At the r2SCAN+rVV10 level, the band of the Si-O stretch of OH bonded to Si (one mode per cell) at the reacting site after the step O-H* + SiMe3Cl → O-SiMe2Cl* + CH4 on amorphous SiO2 with 4.1 OH per nm² (1.5 nm² cell) (remark: one small patch, and a learned potential made the glass; the product may have lower forms) shows an average length of the bonds undergoing the stretching vibration of 1.630 Å and a longitudinal Cartesian force constant between the bonded atoms of 25.8 eV/Å². At the rev-vdW-DF2 level, the band of the O-H stretch of hydrogen-bonded OH bonded to two Zn (mixed with the O-H stretch of hydrogen-bonded OH bonded to In and Zn; one mode per cell) at the reacting site before the step O-H* + O-SiH2(NEt2)* → (O)2SiH2* + HNEt2 (earlier: SiH2(NEt2)2 binds at O-H and loses NEt2 as HNEt2) on amorphous InGaZnO₄ surface model (OH coverage = 6.9 nm⁻²) (1.2 nm² surface cell) (remark: one small patch, and a learned potential made the glass) shows an average length of the bonds undergoing the stretching vibration of 0.985 Å. At the rev-vdW-DF2 level, the band of the symmetric C-H stretch of CH3 bonded to N (6 modes per cell) at the reacting site after the step O-H* + Hf(NMe2)4 → O-Hf(NMe2)3* + HNMe2 on β-Si₃N₄(0001) functionalized with OH at 6.0/nm² and NH at 6.0/nm² (1.5 nm² surface cell) (remark: the product may have lower forms) shows an average length of the bonds undergoing the stretching vibration of 1.109 Å.